DFT results

1. intermediate in the aqueous oxidation of the Si-Si bond of SiH2(OH)-SiH2SiH3 (a cluster model of silicon) by peracetic acid, 3 further explicit waters, etchant at 1 mol/L, multistep oxidation; at this point: adduct: B3LYP-D4/C-PCM Si-Si distance (bond to the leaving group) 2.348 Å
2. first transition state in the aqueous cleavage of the Si-Si bond of Si(OH)-Si under the dimer of a nine-atom cage cut from Si(100) and capped with H (a cluster model of silicon) by OH⁻, 3 further explicit waters, etchant at 1 mol/L, associative path; at this point: Si-O forms and H transfer: B3LYP-D4/C-PCM Si-Si distance (bond to the leaving group) 2.353 Å, magnitude of the imaginary frequency 100 cm-1, Si-O distance (forming bond) 2.522 Å, angle between the forming bond and the bond to the leaving group 84 degrees
3. third transition state in the aqueous cleavage of the Si-Si bond of Si(OSiH3)3-SiH3 (a cluster model of silicon under its native oxide) by OH⁻, 3 further explicit waters, etchant at 1 mol/L, associative path; at this point: H transfer: B3LYP-D4/C-PCM Si-Si distance (bond to the leaving group) 3.969 Å, magnitude of the imaginary frequency 686 cm-1
4. the first intermediate in the aqueous cleavage of the Si-Si bond of SiH2(SiH3)-SiH3 (a cluster model of silicon) by water (helped by ethylenediamine), 3 further explicit waters, etchant at 1 mol/L, associative path; at this point: adduct: B3LYP-D4/C-PCM Si-Si distance (bond to the leaving group) 2.350 Å, Si-O distance (new bond) 1.890 Å, angle between the new bond and the bond to the leaving group 96 degrees
5. gaseous Si(SiH3)F3⁻, doublet, anion of: trifluoro(silyl)silane: ωB97X-D3(BJ) (remark: the ion is at best metastable) Si-Si distance 2.436 Å, shortest Si-F distance (center to ligand) 1.639 Å, longest Si-F distance (center to ligand) 1.661 Å, smallest F-Si-F angle (at the central atom) 97 degrees, largest F-Si-F angle (at the central atom) 103 degrees, smallest F-Si-Si angle (at the central atom) 102 degrees
6. third transition state in the aqueous cleavage of the Si-Si bond of Si(OH)3-SiH3 (a cluster model of silicon) by F⁻, 4 further explicit waters, etchant at 1 mol/L, associative path; at this point: H transfer: B3LYP-D4/C-PCM Si-Si distance (bond to the leaving group) 4.084 Å, magnitude of the imaginary frequency 867 cm-1
7. intermediate in the aqueous oxidation of the Si-Si bond of Si(OH)3-SiH3 (a cluster model of silicon) by H2O2 with F⁻, 3 further explicit waters, etchant at 1 mol/L, its parts already together, multistep oxidation; at this point: adduct: B3LYP-D4/C-PCM Si-Si distance (bond to the leaving group) 2.371 Å
8. first transition state in the aqueous cleavage of the Si-Si bond of SiH2-SiH2 in the ring SiH2(SiH2)3 (a cluster model of amorphous silicon) by water, 3 further explicit waters, in pure water, direct path with no adduct; at this point: Si-O forms, Si-Si breaks and H transfer: B3LYP-D4/C-PCM Si-Si distance (bond to the leaving group) 3.582 Å, magnitude of the imaginary frequency 42 cm-1, Si-O distance (forming bond) 1.757 Å, angle between the forming bond and the bond to the leaving group 174 degrees
9. first transition state in the aqueous cleavage of the Si-Si bond of SiH2(OH)-SiF3 (a cluster model of silicon) by HF2⁻, 3 further explicit waters, etchant at 1 mol/L, associative path; at this point: Si-F forms: B3LYP-D4/C-PCM Si-Si distance (bond to the leaving group) 2.365 Å, magnitude of the imaginary frequency 54 cm-1, Si-F distance (forming bond) 2.470 Å, angle between the forming bond and the bond to the leaving group 176 degrees
10. second transition state in the aqueous oxidation of the Si-Si bond of SiH-Si across the dimer of a nine-atom cage cut from Si(100) and capped with H (a cluster model of silicon) by HO2⁻, 3 further explicit waters, etchant at 1 mol/L, multistep oxidation; at this point: Si-O forms, Si-Si breaks and O-O breaks: B3LYP-D4/C-PCM Si-Si distance (bond to the leaving group) 2.587 Å, magnitude of the imaginary frequency 391 cm-1, Si-O distance (forming bond) 2.605 Å, angle between the forming bond and the bond to the leaving group 40 degrees
11. first transition state in the aqueous oxidation of the Si-Si bond of SiH2(OH)-SiH3 (a cluster model of silicon) by H2O2, 3 further explicit waters, etchant at 1 mol/L, multistep oxidation; at this point: Si-O forms and 2 H transfers: B3LYP-D4/C-PCM Si-Si distance (bond to the leaving group) 2.355 Å, magnitude of the imaginary frequency 389 cm-1, Si-O distance (forming bond) 1.920 Å, angle between the forming bond and the bond to the leaving group 94 degrees
12. second intermediate in the aqueous oxidation of the Si-Si bond of SiH2(OH)-Si(GeH3)3 (a cluster model of SiGe) by H2O2, 3 further explicit waters, etchant at 1 mol/L, multistep oxidation; at this point: adduct: B3LYP-D4/C-PCM Si-Si distance (bond to the leaving group) 2.351 Å
13. first transition state in the aqueous oxidation of the Si-Si bond of SiH2(OH)-SiH2F (a cluster model of silicon) by peracetic acid, 3 further explicit waters, etchant at 1 mol/L, multistep oxidation; at this point: Si-O forms and H transfer: B3LYP-D4/C-PCM Si-Si distance (bond to the leaving group) 2.352 Å, magnitude of the imaginary frequency 456 cm-1
14. third transition state in the aqueous cleavage of the Si-Si bond of Si(SiH3)(OH)F-SiH3 (a cluster model of silicon) by HF2⁻, 3 further explicit waters, etchant at 1 mol/L, associative path; at this point: 2 H transfers: B3LYP-D4/C-PCM Si-Si distance (bond to the leaving group) 4.878 Å, magnitude of the imaginary frequency 491 cm-1
15. the intermediate in the aqueous oxidation of the Si-Si bond of Si(OH)F2-SiH3 (a cluster model of silicon) by peracetic acid, 3 further explicit waters, etchant at 1 mol/L, multistep oxidation; at this point: adduct: B3LYP-D4/C-PCM Si-Si distance (bond to the leaving group) 2.362 Å
16. second transition state in the aqueous oxidation of the Si-Si bond of SiF-Si under the dimer of a nine-atom cage cut from Si(100) and capped with H (a cluster model of silicon) by HO2⁻, 3 further explicit waters, etchant at 1 mol/L, multistep oxidation; at this point: Si-O forms, Si-Si breaks and O-O breaks: B3LYP-D4/C-PCM Si-Si distance (bond to the leaving group) 2.503 Å, magnitude of the imaginary frequency 390 cm-1
17. aqueous SiH(GeH3)2-SiH3, before any attack on the bond shown by the dash: B3LYP-D4/C-PCM Si-Si distance (bond to the leaving group) 2.343 Å
18. gas-phase conversion of SiH$_{2}$Cl$_{2}$ to SiHCl$_{2}$SiCl$_{3}$ via silylation by SiHCl$_{3}$ with release of H$_{2}$: ωB97X-D3(BJ) Si-Si distance (new bond in the first product) 2.31 Å, Si-Si Mayer bond order (new bond in the first product) 0.90, Hirshfeld charge on the Si at the reaction site in the first product 0.25 e, H-H distance (new bond in the second product) 0.76 Å, H-H Mayer bond order (new bond in the second product) 1.00
19. fourth transition state in the aqueous cleavage of the Si-Si bond of Si(OSiH3)3-SiH3 (a cluster model of silicon under its native oxide) by water, 3 further explicit waters, in pure water, associative path; at this point: 2 H transfers: B3LYP-D4/C-PCM Si-Si distance (bond to the leaving group) 3.927 Å, magnitude of the imaginary frequency 516 cm-1
20. second transition state in the aqueous oxidation of the Si-Si bond of Si(SiH3)(OH)2-SiH3 (a cluster model of silicon) by H2O2 with NH3, 3 further explicit waters, etchant at 1 mol/L, its parts already together, multistep oxidation; at this point: Si-O forms, Si-Si breaks, O-O breaks and H transfer: B3LYP-D4/C-PCM Si-Si distance (bond to the leaving group) 2.477 Å, magnitude of the imaginary frequency 353 cm-1
21. the first transition state in the aqueous cleavage of the Si-Si bond of Si(SiH3)2(OH)-SiH3 (a cluster model of silicon) by OH⁻, 1 further explicit water, etchant at 1 mol/L, associative path; at this point: Si-O forms and H transfer: B3LYP-D4/C-PCM Si-Si distance (bond to the leaving group) 2.342 Å, magnitude of the imaginary frequency 103 cm-1, Si-O distance (forming bond) 2.560 Å, angle between the forming bond and the bond to the leaving group 77 degrees
22. the second intermediate in the aqueous cleavage of the Si-Si bond of SiH2(OH)-SiH2PH2 (a cluster model of phosphorus-doped silicon) by OH⁻, 3 further explicit waters, etchant at 1 mol/L, associative path; at this point: with the bond broken and a new group on the center: B3LYP-D4/C-PCM Si-Si distance (bond to the leaving group) 4.119 Å
23. gas-phase conversion of SiH(CH$_{3}$)$_{3}$ to CH$_{3}$SiH(CH$_{3}$)SiH$_{3}$ via silylation by SiH$_{4}$ with release of CH$_{4}$: ωB97X-D3(BJ) Si-Si distance (new bond in the first product) 2.33 Å, Si-Si Mayer bond order (new bond in the first product) 0.94, Hirshfeld charge on the Si at the reaction site in the first product 0.26 e, H-C distance (new bond in the second product) 1.10 Å, H-C Mayer bond order (new bond in the second product) 1.00
24. second intermediate in the aqueous cleavage of the Si-Si bond of Si(OH)3-SiH3 (a cluster model of silicon) by F⁻ with NH4⁺, 3 further explicit waters, etchant at 1 mol/L, its parts already together, associative path; at this point: with the bond broken and a new group on the center: B3LYP-D4/C-PCM Si-Si distance (bond to the leaving group) 4.038 Å, Si-F distance (new bond) 1.611 Å, angle between the new bond and the bond to the leaving group 154 degrees